DFT results

a-InGaZnO (In:Ga:Zn = 10:1:1), 6 Zn atoms, quenched structure 5, no defects by DFT (r2SCAN) (remark: not checked against measurements; a learned potential made the glass) → standard deviation of the initial-state Zn 1s core-level shift across atoms 0.25 eV, minimum initial-state Zn 1s binding energy shift relative to the mean -0.36 eV, highest initial-state Zn 1s core-level shift (CLS) with respect to the atoms' mean binding energy 0.33 eV